DD-RSH-CAM run on cubic CaF2 (Fm-3m, #225), Au_{Ca} defect (remark: spin-orbit coupling matters here, and is left out; less sure for a partly filled d or f shell; the host's gap may be too wide; this method missed its lab check) finished: charge-state transition level (+/0) referenced to the VBM = 5.29 eV, charge-state transition level (+/0) under the CBM = 8.05 eV, charge-state transition level (0/-) referenced to the VBM = 6.82 eV, charge-state transition level (0/-) under the CBM = 6.52 eV, charge-state transition level (-/3-) referenced to the VBM = 10.23 eV, charge-state transition level (-/3-) under the CBM = 3.11 eV